DFT results

Q: What does LDA + Kubo-Greenwood on PBEsol geometries give for randomly placed Sn atoms on Mo sites in Mo (Im-3m) (3.0 per 100 lattice sites, atoms at rest, averaged over directions)?
A: The ρ_res is 22.1 μΩ cm and the ratio of residual resistivity ρ0 to defect content is 7.4 μΩ cm per % of sites.

Q: What does r2SCAN + Kubo-Greenwood on PBEsol geometries give for amorphous W48B12N40 (a-W48B12N40) (simulated melt quench, clamped nuclei) (remark: this method missed its lab check on glasses; some light atoms bonded to each other; not fully relaxed; a learned potential made the glass)?
A: The electrical resistivity in the T → 0 limit is 276 μΩ cm.

Task: estimate the LDA + Kubo-Greenwood on PBEsol geometries result for anti-site disordering in hexagonal Zr4Al3 (#191) (chemical long-range order 0.75 on a scale from 0 for random to 1 for ordered, stationary atoms, mean over directions) (remark: not checked against measurements).
Answer: ρ_res 148 μΩ cm

Task: estimate the PBEsol + Kubo-Greenwood result for randomly placed interstitial O atoms in TiSi2 (Cmcm) (12.1 per 100 lattice sites, begun on the site that a later DFT search found, atoms at rest, averaged over directions) (remark: not checked against measurements).
Answer: ρ_res 202 μΩ cm and ratio of residual resistivity ρ0 to defect content 17 μΩ cm per % of sites

Q: What does PBEsol + Kubo-Greenwood give for random substitution of rhodium by indium in cubic rhodium (#225) (2.9 defects per 100 lattice sites, static lattice, directionally averaged)?
A: The ρ_res is 9.9 μΩ cm and the ratio of residual resistivity ρ0 to defect content is 3.4 μΩ cm per % of sites.

Task: estimate the r2SCAN + Kubo-Greenwood on PBEsol geometries result for amorphous W72Si18C10 (a-W72Si18C10) (simulated melt quench, clamped nuclei) (remark: this method missed its lab check on glasses; a learned potential made the glass).
Answer: electrical resistivity in the T → 0 limit 163 μΩ cm

Task: estimate the PBEsol + Kubo-Greenwood result for randomly placed Sn atoms on Ru sites in Ru (P63/mmc) (12.0 per 100 lattice sites, atoms at rest, averaged over directions).
Answer: ρ_res 85.5 μΩ cm and ratio of residual resistivity ρ0 to defect content 7.1 μΩ cm per % of sites

Task: estimate the PBEsol + Kubo-Greenwood result for randomly placed W atoms on Ir sites in IrAl (Pm-3m) (2.8 per 100 lattice sites, or 6% of the Ir sites, atoms at rest, averaged over directions) (remark: the extrapolation to zero broadening is over 20% unsure; spin-orbit coupling, which is left out, would probably raise it).
Answer: ρ_res 42.7 μΩ cm and ratio of residual resistivity ρ0 to defect content 15 μΩ cm per % of sites

Q: What does LDA + Kubo-Greenwood on PBEsol geometries give for random substitution of aluminum by phosphorus in cubic scandium trialuminide (#221) (Al-site fraction 8%, overall site fraction 5.8/100, no phonons, direction-averaged)?
A: The ρ_res is 40.3 μΩ cm and the ratio of residual resistivity ρ0 to defect content is 7.0 μΩ cm per % of sites.

Task: estimate the LDA + Kubo-Greenwood on PBEsol geometries result for random substitution of aluminum by argon in cubic aluminum (#225) (5.8 defects per 100 lattice sites, static lattice, directionally averaged) (remark: the lattice partly rebuilt itself on relaxing; a cell changed shape, which a film might not allow).
Answer: ρ_res 32.8 μΩ cm and ratio of residual resistivity ρ0 to defect content 5.7 μΩ cm per % of sites

Q: What does PBEsol + Kubo-Greenwood give for randomly placed Cu atoms on Ni sites in NiSi (Pnma) (12.0 per 100 lattice sites, or 24% of the Ni sites, atoms at rest, averaged over directions) (remark: a cell changed shape, which a film might not allow)?
A: The ρ_res is 15.5 μΩ cm and the ratio of residual resistivity ρ0 to defect content is 1.3 μΩ cm per % of sites.

Q: What does r2SCAN + Kubo-Greenwood on PBEsol geometries give for amorphous Ru54Si36N10 (melt-quenched, atoms at rest) (remark: this method missed its lab check on glasses; quenched so fast that a real film may be bonded otherwise; a learned potential made the glass)?
A: The electrical resistivity in the T → 0 limit is 253 μΩ cm.